| Compound | Symmetry | System | Functional | Remark | Total energy with respect to the ferromagnetically initialised solution [meV per Co atom] |
|---|---|---|---|---|---|
| CoAl | P63/mmc | spins alternating (11-20) planes | PBE | doubtful: it includes the strain energy of another functional's geometry | 16.32 |
| β-cobalt metal | - | spin-restricted | r2SCAN | doubtful: it includes the strain energy of another functional's geometry | 479.4 |
| CoCO3 | R-3c | no spin | PBE | - | 675.4 |
| cubic WCo$_{2}$Al | Fm$\bar{3}$m | spins antiparallel between neighbouring (001) planes | LDA | doubtful: it includes the strain energy of another functional's geometry | -8.69 |
| shandite-type Co$_{3}$Sn$_{2}$S$_{2}$ | - | spin-restricted | PBE | doubtful: it includes the strain energy of another functional's geometry | 15.78 |
| orthorhombic Co$_{3}$Pd | Imm2 | spins antiparallel between neighbouring (100) planes | PBE | doubtful: it includes the strain energy of another functional's geometry | 265.1 |
| L11 CoPt | R$\bar{3}$m | spins antiparallel between neighbouring (0001) planes | PBE | doubtful: it includes the strain energy of another functional's geometry | 97.52 |
| monoclinic LaYCo$_{4}$P$_{4}$ | C2/m | spins antiparallel between neighbouring (110) planes | WC | doubtful: it includes the strain energy of another functional's geometry | 49.51 |